DFT results

the reaction chd* → cyclo[CH2CHCHCHCHCH]* + H* on Ru(0001) precovered with 2.9 CH2CHCH2 per nm², 1.02 nm² cell, chd: 1,3-cyclohexadiene by RPBE//rev-vdW-DF2 (remark: any barrier to entering the layer is left out) → transition-state energy relative to the gas-phase reactant 1.02 eV
*HCOOH → *COOH + *H on CO*-precovered Rh(211), 9.4 CO* nm⁻², 1.07 nm² cell by optB88-vdW//rev-vdW-DF2 (remark: the same calculation in rev-vdW-DF2 missed its lab check on clean surfaces' barriers; the barrier may be too high, as the path starts above the reactants' lowest state; any barrier to entering the layer is left out) → transition-state energy relative to the gas-phase reactant 0.28 eV